Computed values

At the DFT (PBE) level, the (110) surface of Ge$_2$S$_3$Th$_5$ (space group I4/mmm) shows a work function of 3.04 eV.

According to DFT (PBE), the (100) surface of CoY$_2$ (space group I4/mcm) (spin-unpolarized) has a work function of 2.72 eV.